Calculated properties

r²SCAN on HSE06 geometries gives a Be dopant on an Al site paired with a Ca dopant on an Al site in wurtzite AlN (charge -1, spin 1/2, about C1 symmetry, nucleus: Al with 4 N at 1.86 to 1.90 Å, 1.9 Å from the atom with the most spin) (remark: the isotropic part lacks core polarization) an isotropic ²⁷Al HFCC of -27.5 MHz and a ²⁷Al anisotropic hyperfine constant b (A∥ = a + 2b) of 0.52 MHz.
HSE06 hybrid DFT gives a Pd dopant on an Al site in corundum (Al<sub>2</sub>O<sub>3</sub>) (charge -2, spin 1/2, about C1 symmetry, nucleus: Al with 6 O at 1.82 to 2.07 Å, 2.8 Å from the atom with the most spin) (remark: the isotropic part lacks core polarization) an isotropic ²⁷Al HFCC of -3.44 MHz and a ²⁷Al anisotropic hyperfine constant b (A∥ = a + 2b) of 0.77 MHz.